crystal & symmetry & case & experimental value & theory & remark & result \\
\hline
Na2ZrO3 & Cmmm & - & - & r2SCAN & - & average electron effective mass 0.76 m_e \\
B2 PdCu & Pm-3m & -0.5% biaxial strain in the (111) plane & - & PET-OMAD-S (machine-learned potential) & - & lowest optical phonon frequency at Γ (imaginary shown as negative) 217.8 cm⁻¹ \\
Lu₂CS & P6₃/mmc, No. 194 & lattice fixed to that of Sc₂CS & - & r2SCAN & - & electronic DOS in a window of about ±0.2 eV centered on the Fermi energy 0.062 states/eV per atom \\
Ag₃As₁₁ & Cm, No. 8 & biaxial ε_∥ = -1%, (001) plane & - & r2SCAN & - & computed minimum direct band gap 0.753 eV \\
Ta4CN3 & Pm & - & - & r2SCAN+SOC & - & ΔH_f -0.9 eV atom⁻¹ \\
Cu₅Pt₃ & R-3m, No. 166 & - & - & HISS & doubtful & electronic DOS in a window of about ±0.2 eV centered on the Fermi energy 0.286 states/eV per atom \\
Al₂SrC₂ & P-3m1, No. 164 & - & - & TASK & - & hole effective mass (harmonic mean over directions) 0.468 m_e \\
Sn₃Hf₂S₁₀ & P-3m1, No. 164 & under +5.4% shear between [11-20] and [0001] & - & optPBE-vdW & - & energy relative to the unstrained structure 1.523 meV/atom; shear stress 0.372 GPa \\
Zn₂Co & P-3m1, No. 164 & - & - & PBEsol+DMFT & - & computed electronic band gap 0.0 eV \\
beryllium difluoride (BeF₂) & I-42d, No. 122 & - & BeF2 (phase not stated): formation enthalpy -1026.8 kJ/mol (298 K) & PBEsol & - & ΔH_f -3.3 eV atom⁻¹ \\
Hf3S3SeTe2 & P31m & +1.12% shear strain between [11-20] and [0001] & - & r2SCAN+D3(BJ) & - & lowest optical phonon frequency at Γ (imaginary shown as negative) 62.23 cm⁻¹ \\
ordered Na₀.₅K₀.₅TlBr₂ & Cmmm, No. 65 & - & - & r2SCAN & - & ΔH_f -1.5 eV atom⁻¹ \\
Ga₂B₂N₂SbAs & Cm, No. 8 & - & - & r2SCAN+SOC & - & ΔH_f -0.1 eV atom⁻¹ \\
ordered Al₂CS₀.₅Se₀.₅ & I-4, No. 82 & - & - & HSE06 & doubtful: it includes the strain energy of another functional's geometry & ΔH_f -0.6 eV atom⁻¹ \\
ordered Ba₀.₅Ca₀.₅Y₂O₄ & F-43m, No. 216 & - & - & r2SCAN & - & average electron effective mass 0.47 m_e \\
Ni₂PtHf & P4/mmm, No. 123 & - & - & LDA & - & ΔH_f -0.8 eV atom⁻¹ \\
AlTlLi₂Se₄ & I-4, No. 82 & - & - & HSE06 & - & computed minimum direct band gap 2.420 eV \\
RbLi2BiBr3Cl3 & P1 & +1% biaxial strain in the (100) plane & - & HISS & - & computed minimum direct band gap 4.861 eV \\
PbNiCa & P4/nmm, No. 129 & - & - & r2SCAN & - & computed electronic band gap 0.0 eV \\
Al6P2AsSb3 & P3m1 & -3% biaxial strain in the (11-20) plane & - & r2SCAN & without LO-TO splitting & highest optical phonon frequency at Γ 461 cm⁻¹ \\
RuTa₂ & P-3m1, No. 164 & - & - & HSE12 & - & electronic DOS in a window of about ±0.2 eV centered on the Fermi energy 0.219 states/eV per atom \\
LaAgMgGa4 & P4/mmm & - & - & PBEsol & - & ΔH_f -0.3 eV atom⁻¹ \\
CdNiYSi₂ & I-4m2, No. 119 & - & - & mBEEF & - & volume per atom 17 A^3/atom \\
CdCuAgSiSe₄ & I-4, No. 82 & +2.4% strain applied along the [110] axis & - & DD-r2SCANH & - & computed minimum direct band gap 1.342 eV \\